Task: estimate the r2SCAN shifted to the HSE06 gap result for NbCr3Ag2S8 (C2, no. 5).
Answer: theoretical onset–gap separation (E_onset − E_gap) 0.17 eV, direct absorption edge (α = 10 μm⁻¹) 1.16 eV, direct contribution to the absorption coefficient at 589 nm 17 per μm and maximum theoretical PV efficiency for a 0.5-micrometer-thick absorber (direct absorption only) 13.9 %

Q: What does r2SCAN shifted to the HSE06 gap give for Ta2FePdSn2 (I-42d)?
A: The theoretical onset–gap separation (E_onset − E_gap) is 0.75 eV, the direct absorption edge (α = 10 μm⁻¹) is 1.91 eV, the direct contribution to the absorption coefficient at 589 nm is 43 per μm and the maximum theoretical PV efficiency for a 0.5-micrometer-thick absorber (direct absorption only) is 14.3 %.

Q: What does r2SCAN shifted to the HSE06 gap give for NbK2Si6O15 (P-1, no. 2)?
A: The theoretical onset–gap separation (E_onset − E_gap) is 3.87 eV, the direct absorption edge (α = 10 μm⁻¹) is 6.50 eV, the direct contribution to the absorption coefficient at 589 nm is 0.00 per μm and the maximum theoretical PV efficiency for a 0.5-micrometer-thick absorber (direct absorption only) is 1.4 %.

Q: What does r2SCAN+rVV10 shifted to the HSE06 gap give for BiMgCa2Sb (Cmc2_1, no. 36)?
A: The theoretical onset–gap separation (E_onset − E_gap) is 0.84 eV, the direct absorption edge (α = 10 μm⁻¹) is 2.29 eV, the direct contribution to the absorption coefficient at 589 nm is 5.4 per μm and the maximum theoretical PV efficiency for a 0.5-micrometer-thick absorber (direct absorption only) is 12.4 %.